Computed values

We ran r2SCAN meta-GGA on BaLa4Au5 (space group P4/mmm) and found that its La–Au nearest-neighbor distance is 3.17 angstrom and its Ba–Au nearest-neighbor distance is 3.53 angstrom. When Ca2Pd5Cu2Ge (space group P4/mbm) is calculated with r2SCAN meta-GGA, the Pd–Cu nearest-neighbor distance is 2.51 angstrom, the Ca–Cu nearest-neighbor distance is 2.68 angstrom and the Pd–Ge nearest-neighbor distance is 2.72 angstrom. We ran r2SCAN meta-GGA on HfZr2Ni9 (space group P4/mmm) and found that its Hf–Ni nearest-neighbor distance is 2.61 angstrom, its nearest-neighbour spacing d(Ni–Ni) is 2.61 angstrom and its Zr–Ni nearest-neighbor distance is 2.62 angstrom. When La2AgZn4In3 (space group P-4m2) is calculated with r2SCAN meta-GGA, the Zn–In nearest-neighbor distance is 2.59 angstrom, the Ag–Zn nearest-neighbor distance is 2.68 angstrom and the La–In nearest-neighbor distance is 3.42 angstrom. When CsK2Ag3Bi2 (space group R-3m) is calculated with r²SCAN+rVV10, the Ag–Bi nearest-neighbor distance is 2.79 angstrom, the K–Bi nearest-neighbor distance is 3.61 angstrom and the Cs–Bi nearest-neighbor distance is 4.01 angstrom. We ran r²SCAN+rVV10 on CsAgAu2Se2 (space group C2/m) and found that its Au–Se nearest-neighbor distance is 2.45 angstrom, its Ag–Se nearest-neighbor distance is 2.52 angstrom and its Cs–Se nearest-neighbor distance is 3.61 angstrom. When Hf6PdSn (space group Pm-3) is calculated with r2SCAN meta-GGA, the nearest-neighbour spacing d(Hf–Hf) is 2.69 angstrom, the Hf–Pd nearest-neighbor distance is 3.06 angstrom and the Hf–Sn nearest-neighbor distance is 3.08 angstrom. When Cs3Mo2Cl9 (space group P63/mmc) is calculated with r²SCAN+U+rVV10, the Mo–Cl nearest-neighbor distance is 2.41 angstrom and the Cs–Cl nearest-neighbor distance is 3.58 angstrom.